Calculations on Bi₂SnCo₃Zr₃Li [P3m1, trigonal] with HSE yield a theoretical energy band gap of 1.23 eV.